Simulation summary

- orthorhombic Cu₃AsSe₄ [Pmn2₁, no. 31], (010) facet, 13.4 Å film: HSE06 calculated band-gap energy 0.0 eV; vs experiment: bulk Cu3AsSe4 (I-42m): band gap = 0.88 eV (298 K)
- hexagonal In₃AuCa₃Ge₂ [P6̄2m, no. 189], (101̄0) facet, 19.0 Å film: HSE06 calculated band-gap energy 0.0 eV